Calculated properties

F-43m 3C-SiC with Cd impurities filling 6.25% of the Si sites (N_Cd = 3.0×10²¹ cm⁻³), periodic dopants in the neutral charge state, lattice vectors of the r2SCAN-relaxed undoped host, spin-orbit effects omitted
functional: LAK on r2SCAN geometries
remark: not checked against measurements; its carriers are neither clearly free nor bound; the valence band edge is ill-defined
computed mean height above the valence band edge of the majority-spin impurity band in the forbidden gap: 0.13 eV
computed E<sub>min</sub> − E<sub>VBM</sub> for the majority-spin impurity band in the gap: -0.08 eV
computed in-gap impurity band (IB) upper edge for majority spin (VBM = 0): 0.35 eV
filling fraction of the dopant-induced majority-spin band in the gap: 100 %
Cd-projected weight of the in-gap impurity band (majority spin): 16 %
weight of the majority-spin in-gap impurity band on the neighbors of Cd: 39 %

bare Cu(100), ordered monolayer of the alkyne C8H6 (R-C≡CH → RCC* + ½ H2, R = phenyl)
functional: BEEF-vdW on rev-vdW-DF2 geometries
remark: not checked against measurements; a small difference, which magnifies errors
grafting energy per additional molecule between grafting densities of 3.94 and 4.51 nm⁻² (negative = favourable): -0.3 eV
grafting energy per additional molecule between grafting densities of 4.51 and 5.26 nm⁻² (negative = favourable): 0.8 eV

HfO<sub>2</sub>/SiO<sub>2</sub> gate stack on Si<sub>0.75</sub>Ge<sub>0.25</sub>(001) biaxially strained to Si, Si atom (bonded to 3 O at 1.59 to 1.90 Å and 1 Si at 2.35 Å; bonded to the added O; at the Si0.75Ge0.25/SiO2 interface at the channel's upper face) at a Si dangling bond (backed by one Ge, one O and one Si) with added O (charge +1; 0.2 Å into the Si0.75Ge0.25 from the Si0.75Ge0.25/SiO2 interface at the channel's upper face) in a stack
functional: r2SCAN ΔSCF on HSE06 geometries
remark: atoms' shifts narrowly missed their lab check; one small model of the interface; the alloy is an ordered stand-in; the defect has rebonded away from its first site; the frozen core made Si's shifts 12% too large in test molecules
Si 2p core-level shift relative to the mean binding energy inside defect-free Si<sub>0.75</sub>Ge<sub>0.25</sub>: 3.00 eV

gaseous ReO2H, name: hydridodioxorhenium
functional: binary-encounter-Bethe (BEB) theory on G0W0 levels//ωB97X-D3(BJ)
remark: not checked against measurements; a ground state's spin is unsure
Maxwellian electron-impact ionization rate coefficient at T<sub>e</sub> = 2 eV: 1.3e-16 m³/s
Maxwellian electron-impact ionization rate coefficient at T<sub>e</sub> = 3 eV: 1.2e-15 m³/s
Maxwellian electron-impact ionization rate coefficient at T<sub>e</sub> = 5 eV: 9.3e-15 m³/s
Maxwellian electron-impact ionization rate coefficient at T<sub>e</sub> = 10 eV: 5.2e-14 m³/s